First-principles data

formula  symmetry  case  theory  result
Sc2Se3  Immm, no. 71  uniaxially strained by -0.5% along [010]  r²SCAN  lowest optical-branch frequency at the BZ center (negative for an imaginary mode) 77.69 cm-1
Rb2KI3  P-3m1, no. 164  -  PET-MAD-S 1.6 (machine-learned potential)  lowest optical-branch frequency at the BZ center (negative for an imaginary mode) 40.37 cm-1
C11b MoGe2  -  uniaxially strained by -2.4% along [100]  PET-MAD-S 1.6 (machine-learned potential)  lowest optical-branch frequency at the BZ center (negative for an imaginary mode) 185.6 cm-1
orthorhombic CsPbBr3  Pnma  -  PET-OMat-S (machine-learned potential)  lowest optical-branch frequency at the BZ center (negative for an imaginary mode) 16.26 cm-1
Cd4HgTe5  I-4  -  r²SCAN  lowest optical-branch frequency at the BZ center (negative for an imaginary mode) 31.27 cm-1; mean κ_lat (T = 300 K) 1.909 W/m·K; in-plane (⊥ c) lattice thermal conductivity at 300 K 1.960 W/m·K; c-axis phonon thermal conductivity κ_ph at T = 300 K 1.806 W/m·K; lattice thermal conductivity (κ_xx + κ_yy + κ_zz)/3 at 300 K with one isotope per element 1.918 W/m·K
InGaS3  Cmc21  -0.75% biaxial strain in the (010) plane  r2SCAN+D3(BJ)  lowest optical-branch frequency at the BZ center (negative for an imaginary mode) 42.39 cm-1
CaPtSiGe2  I4mm, no. 107  -  r²SCAN  lowest optical-branch frequency at the BZ center (negative for an imaginary mode) 104.6 cm-1
Ni2In3  P-3m1, no. 164  -  PBEsol  lowest optical-branch frequency at the BZ center (negative for an imaginary mode) 111.2 cm-1
PbCdSn2Sb4  I-4  -  PET-OMat-S (machine-learned potential)  lowest optical-branch frequency at the BZ center (negative for an imaginary mode) 19.70 cm-1
Ca2NCl  P6_3/mmc, no. 194  -  PBEsol  lowest optical-branch frequency at the BZ center (negative for an imaginary mode) 64.69 cm-1; mean κ_lat (T = 300 K) 6.698 W/m·K; in-plane (⊥ c) lattice thermal conductivity at 300 K 8.274 W/m·K; c-axis phonon thermal conductivity κ_ph at T = 300 K 3.545 W/m·K; lattice thermal conductivity (κ_xx + κ_yy + κ_zz)/3 at 300 K with one isotope per element 6.948 W/m·K
ScIn3GaN5  R3m, no. 160  -  PBEsol  lowest optical-branch frequency at the BZ center (negative for an imaginary mode) 50.11 cm-1
VIrGe  F-43m, no. 216  -  r²SCAN  lowest optical-branch frequency at the BZ center (negative for an imaginary mode) 218.9 cm-1; mean κ_lat (T = 300 K) 33.58 W/m·K; lattice thermal conductivity (κ_xx + κ_yy + κ_zz)/3 at 300 K with one isotope per element 34.50 W/m·K
MgAgInSn  P3m1  -  HSE06  lowest optical-branch frequency at the BZ center (negative for an imaginary mode) 64.26 cm-1
1T-PdSe2  P-3m1, no. 164  shear strain of +1.5% between the [0001] and [1-100] directions  PET-OMat-S (machine-learned potential)  lowest optical-branch frequency at the BZ center (negative for an imaginary mode) 119.2 cm-1
Y3Au2Ga  P4/mmm, no. 123  -  PBEsol  lowest optical-branch frequency at the BZ center (negative for an imaginary mode) 47.85 cm-1
Y2Cu2Te  P-6m2, no. 187  -  HSEsol  lowest optical-branch frequency at the BZ center (negative for an imaginary mode) 62.72 cm-1
RuO2  P4_2/mnm, no. 136  (110) in-plane biaxial strain of +3%  GFN1-xTB (tight binding)  lowest optical-branch frequency at the BZ center (negative for an imaginary mode) 111.5 cm-1
NaIn2GaCl4  P2/m, no. 10  -  MACE-MPA-0 (machine-learned potential)  lowest optical-branch frequency at the BZ center (negative for an imaginary mode) -30.51 cm-1
hexagonal LiIO3  -  +1.6% biaxial strain parallel to (0001), zero out-of-plane strain  PET-OMAD-S+D3(BJ) (machine-learned potential)  lowest optical-branch frequency at the BZ center (negative for an imaginary mode) 130.7 cm-1
Pt4Si3Ge  Pm, no. 6  uniaxially strained by -3% along [001]  r²SCAN  lowest optical-branch frequency at the BZ center (negative for an imaginary mode) -33.26 cm-1
HfTi2Pt4P4  I-42m, no. 121  -  PET-MAD-S 1.6 (machine-learned potential)  lowest optical-branch frequency at the BZ center (negative for an imaginary mode) 54.28 cm-1
BeCu2PbSe4  I-42m  -  PET-OMAD-S (machine-learned potential)  lowest optical-branch frequency at the BZ center (negative for an imaginary mode) 58.20 cm-1
ZnS  P3m1, no. 156  (10-10) in-plane biaxial strain of -1%  Stillinger-Weber (force field)  lowest optical-branch frequency at the BZ center (negative for an imaginary mode) 25.65 cm-1
Ti6InGa  P-6m2, no. 187  -  MACE-MPA-0 (machine-learned potential)  lowest optical-branch frequency at the BZ center (negative for an imaginary mode) 96.43 cm-1